DFT results

compound, case, functional, remark, ¹⁷O quadrupole coupling C_Q (eQV_zz/h) [MHz], electric field gradient asymmetry parameter
amorphous InGaZnO₄, "O atom (neighbours Ga at 1.82 Å (which has 5 O), Zn at 1.94 Å (4 O), In at 2.09 Å (5 O); 2.69 Å from the defect) at an O vacancy holding one H (charge -1; as H on metal; the missing O was bonded to 2 In and 2 Zn; nearest metals Zn at 1.6 Å, Zn at 2.2 Å, In at 2.3 Å, In at 2.6 Å and Zn at 3.1 Å)", DFT-r2SCAN, "such values missed their lab check; a learned potential made the glass; it may ionize in a larger cell; metals trap two of the electrons, and in HSE06 such forms are almost never as stable as charge +1; includes a lasting rearrangement of the glass", 5.60, 0.38